First-principles data

the gas-phase ion-pair formation e⁻ + borazine → H5B3N3⁺ (SMILES [B]1NBNBN1) + H⁻ + e⁻ was studied in ωB97M-V//ωB97X-D3(BJ) (remark: not checked against measurements), where its thermochemical threshold at 0 K equals 10.45 eV.
Within PBE0-D3(BJ), gaseous GaMe2(hmds) (hmds: bis(trimethylsilyl)amido) is found to have a d_Ga-C (central atom-ligand bond) of 1.957 Å, a d_Ga-N (central atom-ligand bond) of 1.864 Å, an intrinsic atomic orbital partial charge on the central gallium of 0.95 e and a QTAIM charge on the central Ga of 1.44 e.
Within ωB97X-D3(BJ), gaseous WO2(SiH3)Cl is found to have a permanent electric dipole moment (μ) of 2.25 D.
InGaZnO4:La (R3m, 25% substitution on the Zn site, [La] = 3.1×10²¹ cm⁻³) (layered Ga/Zn ordering, periodically repeated neutral impurities, r2SCAN lattice of the pure host crystal, spin-orbit coupling not included) was studied in LAK on r2SCAN geometries (remark: the same calculation in HSE06 missed its lab check), where its optical effective mass along the c axis (undoped host, rigid bands, same electron concentration) equals 0.960 mₑ and its free-carrier optical mass for light polarized perpendicular to c (rigid-band host, equal electron concentration) equals 0.555 mₑ.